[transition-state theory on rev-vdW-DF2//r2SCAN+rVV10 (no better than guessing on published processes)] clean (0001) surface of ruthenium in comparison with amorphous HfO2 bearing 6.7 OH per square nanometer, initial uptake of (cyclopentadienyl)tris(dimethylamido)hafnium after the inhibitor 1,3-dimethylimidazol-2-ylidene (100 Pa; a layer with a one-molecule gap in each cell wherever it stays), p_precursor = 10 Pa (remark: this method missed its lab check on sticking probabilities; first steps on ideal surfaces, not a film's selectivity; one patch of a glass that a learned potential made; this approach missed its lab check on selectivity; uptake on Ru(0001) is rough): log10 of the Ru(0001)/HfO2 uptake rate ratio at 150 °C = -16.9, log10 of the Ru(0001)/HfO2 uptake rate ratio at 250 °C = -15.7, log10 of the Ru(0001)/HfO2 uptake rate ratio at 350 °C = -14.6